Computed values

formula & case & theory & remark & result \\
\hline
O-precovered W(110) (θ = 0.5 ML, threefold hollows, 2×1 structure) & reaction HfCl4 → HfCl3* + Cl*, lateral cell area: 1.13 nm² & optB88-vdW//r2SCAN+rVV10 & not checked against measurements & energy of the adsorbed products relative to the separated reactants -1.88 eV \\
Si-I & silicon–antimony defect pair (Si$_\text{i}$–Sb$_\text{Si}$), charge 0, spin 1/2, about Cs symmetry, nucleus: Si with 4 Si at 2.33 to 2.40 Å, 3.21 Å from the atom with the most spin, mean of 2 alike & DD-PBE0 on HSE06 geometries & - & spin density integrated over the atom's Voronoi cell 0.020 electrons \\